HSE06 hybrid DFT run on tetragonal ZnRh2Ru (I-4m2, no. 119) finished: atomic volume = 13.4 A^3/atom
CHGNet 0.3.0 (machine-learned potential) run on DyMn2O6 (P-31m) finished: atomic volume = 11.8 A^3/atom
r2SCAN meta-GGA run on tetragonal Al3CuRuFe (I4/mmm, no. 139) finished: atomic volume = 12.6 A^3/atom
DFT-LDA run on orthorhombic Pb2GeSeTe2 (Imm2, no. 44) finished: atomic volume = 28.4 A^3/atom
EAM (force field) run on ZrNiCuAl (F-43m) finished: atomic volume = 15.0 A^3/atom
r2SCAN meta-GGA run on tetragonal Cu3YGe (P4mm, no. 99) finished: atomic volume = 16.3 A^3/atom
MACE-MPA-0 (machine-learned potential) run on TaMoCo6 (P4/mmm) finished: atomic volume = 11.9 A^3/atom
GGA-PBEsol run on monoclinic Sn4AsIBr4 (Cm, no. 8) finished: atomic volume = 33.0 A^3/atom